Simulation summary

At the ωB97X-D3(BJ) level, the product complex of the gas-phase ligand exchange Hf(CH3)Cl3 + Al(CH3)3 → Hf(CH3)2Cl2 + Al(CH3)2Cl (singlet) shows a r_Al–Cl (bond formed during the reaction) of 2.28 Å and a Mayer bond index of the Al-Cl bond that the reaction creates of 0.63.

According to ωB97X-D3(BJ), the protolytic elimination of CH4 from AlH(CH3)Cl + HCl to form AlHCl2 in the gas phase has a r(Al–Cl) for the bond formed in the first product of 2.08 Å, an Al–Cl Mayer bond order in the first product (new bond) of 1.23, a Hirshfeld partial charge on the Al atom of the first product of 0.54 e, a length of the newly formed H–C bond in the second product of 1.10 Å and a Mayer bond order (MBO) of the newly formed H–C bond in the second product of 1.00.